DFT results

SrPtH$_{4}$ in Immm, No. 71; r²SCAN+rVV10; net spin moment: 0.00 Bohr magnetons per atom
Li4Cu2Te3 in P-3m1, (0001) surface; r²SCAN+D4; E$_{surf}$: 0.23 J m-2
MgCo2O4 in R3m; r2SCAN; ΔE$_{f}$: -1.78 eV atom⁻¹
SrSbO$_{3}$ in R$\bar{3}$, No. 148; r2SCAN; volume per atom: 14.3 Å³ per atom
KZr$_{2}$Ni$_{2}$BiSb$_{2}$ in P3m1, No. 156; r2SCAN; shear modulus μ: 33 GPa; elastic modulus (E): 83 GPa
HgGeF6 in P-1; r2SCAN; shear modulus μ: 15 GPa; elastic modulus (E): 41 GPa
AgNpO$_{4}$ in P2$_{1}$/c, No. 14, temperature: 300; Boltzmann equation in PET-OMat, on a structure that the potential relaxed and DFT didn't; MLIP-BTE average phonon linewidth normalized by frequency at 300 K: 8.50 %
AgAl in P-6m2; r2SCAN; plasma frequency anisotropy ω$_{p}$,mid/ω$_{p}$,max along the principal axes: 0.97; α$_{sol}$ (flat surface): 28 %; localized surface plasmon resonance quality factor −ε$_{1}$/ε$_{2}$ at 1064 nm: 0.22; R(1064 nm): 69 %; polarization-dependent reflectance difference (1064 nm): 12 points
ordered Ba$_{0.5}$Sr$_{0.5}$B$_{2}$C$_{2}$ in I422, No. 97; DD-r²SCANH with spin-orbit coupling; theoretical band-gap energy: 0.64 eV
HfBi in Cmcm, No. 63; r2SCAN; shear modulus μ: 54 GPa; elastic modulus (E): 136 GPa
In$_{3}$Se$_{2}$S$_{2}$ in Imma, No. 74; r2SCAN; ΔE$_{f}$: -0.64 eV atom⁻¹
Sn$_{7}$Te$_{2}$Cl$_{10}$ in P1, No. 1; r²SCAN+rVV10; theoretical band-gap energy: 1.46 eV